Simulation summary

Within DFT-HSE06, wurtzite AlN with Mg on 12.5% of the cation sites and Zr on 12.5% of the cation sites (stress-free, one quasi-random Al36Mg6Zr6N48 cell) (remark: the same calculation in r2SCAN+rVV10 missed its lab check) is found to have a high-frequency relative permittivity ε_∞ perpendicular to c of 4.58 and an extraordinary component of the high-frequency dielectric tensor, E ∥ c of 4.81.